First-principles data

HSE06 gives the (001) Na2Cu2ZrS4 surface (space group C2/m) (13.0 Å thin film) an electron affinity (EA) of 2.27 eV.